First-principles data

rhombohedral InAl3As4 in R3m ((0001)-plane biaxial strain: +1.6%) was studied in PBE, where its direction-averaged hole mass m_h (harmonic mean) equals 0.160 m0, its total energy per atom referenced to zero strain equals 5.247 meV per atom and its average in-plane stress (σ_xx + σ_yy)/2 (tensile > 0) equals 2.069 GPa.